{"formula": "VNb3Se8", "sg": "P3m1, no. 156", "xc": "PBE+D3(BJ)", "formation energy [eV per atom]": -0.81}
{"formula": "CoAg", "sg": "R-3m", "xc": "DFT-PBE", "formation energy [eV per atom]": 0.44}
{"formula": "SnGe2SiO8", "sg": "C2, no. 5", "xc": "DFT-PBEsol", "formation energy [eV per atom]": -1.84}
{"formula": "LaY", "sg": "R-3m", "xc": "DFT-PBEsol", "formation energy [eV per atom]": 0.00}
{"formula": "HfGeSi", "sg": "Fdd2, no. 43", "xc": "PET-MAD-S 1.6 (machine-learned potential)", "formation energy [eV per atom]": -0.44}
{"formula": "AlGa2ScN4", "sg": "P-42m, no. 111", "xc": "DFT (LDA)", "formation energy [eV per atom]": -1.19}
{"formula": "tetragonal thorium diarsenide", "xc": "DFT (LDA)", "remark": "doubtful: it includes the strain energy of another functional's geometry", "formation energy [eV per atom]": -1.06}
{"formula": "EuHfO2Cl2", "sg": "P4mm", "xc": "MACE-MPA-0 (machine-learned potential)", "formation energy [eV per atom]": -2.78}